Computed values

Q: What does DFT-r2SCAN give for CaCuZn (Pnma)?
A: The quadrupole coupling size (Cu) is 9.55 MHz, the highest NQR line (Cu) is 4.79 MHz, the field gradient Vzz (Zn) is 1.41 ×10²¹ V/m², the field gradient's asymmetry (Zn) is 0.23, the quadrupole coupling size (Zn) is 4.15 MHz and the highest NQR line (Zn) is 1.23 MHz.

Task: estimate the DFT-r2SCAN result for La2Co9Al (Cmmm).
Answer: quadrupole coupling size (Al) 7.84 MHz and highest NQR line (Al) 2.32 MHz